First-principles data

Compound	Symmetry	Case	Functional	Result
F$_3$Mo	Pm-3m, cubic	-	PBEsol	width W of the frontier d bands 1.94 eV; strongest hopping in the frontier d bands 0.236 eV; spread of the frontier d orbitals' levels 0.00 eV
Cs$_2$HNiO$_5$P	P2$_1$/m, monoclinic	bands: r2scan	r²SCAN	width W of the frontier d bands 0.50 eV; strongest hopping in the frontier d bands 0.073 eV; spread of the frontier d orbitals' levels 0.17 eV
scheelite-type CrO$_4$Tb	-	bands: r2scan	r²SCAN	width W of the frontier d bands 0.87 eV; strongest hopping in the frontier d bands 0.075 eV; dimensions in which the strong hoppings join the ions 3; spread of the frontier d orbitals' levels 0.20 eV
BeMnCl4	I-4	-	PBEsol	width W of the frontier d bands 0.60 eV; strongest hopping in the frontier d bands 0.037 eV; spread of the frontier d orbitals' levels 0.40 eV
cubic perovskite Cl$_3$MnRb	-	-	PBEsol	width W of the frontier d bands 2.33 eV; strongest hopping in the frontier d bands 0.319 eV; spread of the frontier d orbitals' levels 0.67 eV
Cs$_2$MnO$_7$P$_2$	Pmmn, orthorhombic	bands: r2scan	r²SCAN	width W of the frontier d bands 3.10 eV; strongest hopping in the frontier d bands 0.150 eV; spread of the frontier d orbitals' levels 2.73 eV
CrF$_6$Rb$_3$	Fm-3m, cubic	-	PBEsol	width W of the frontier d bands 0.12 eV; strongest hopping in the frontier d bands 0.013 eV; spread of the frontier d orbitals' levels 0.00 eV
Br$_2$IV	P-1, triclinic	bands: r2scan	r²SCAN	width W of the frontier d bands 0.69 eV; strongest hopping in the frontier d bands 0.126 eV; dimensions in which the strong hoppings join the ions 2; spread of the frontier d orbitals' levels 0.08 eV
CuF2	Pbca	-	PBEsol	width W of the frontier d bands 1.26 eV; strongest hopping in the frontier d bands 0.133 eV; dimensions in which the strong hoppings join the ions 2; spread of the frontier d orbitals' levels 0.00 eV
O$_6$RuScSr$_2$	C2/m, monoclinic	-	PBEsol	width W of the frontier d bands 1.33 eV; strongest hopping in the frontier d bands 0.143 eV; spread of the frontier d orbitals' levels 0.01 eV
CsFeO$_2$	I-42d, tetragonal	-	PBEsol	width W of the frontier d bands 3.18 eV; strongest hopping in the frontier d bands 0.566 eV; spread of the frontier d orbitals' levels 0.73 eV
Li2AlCrO4	P2/c	-	PBEsol	width W of the frontier d bands 1.16 eV; strongest hopping in the frontier d bands 0.377 eV; spread of the frontier d orbitals' levels 0.08 eV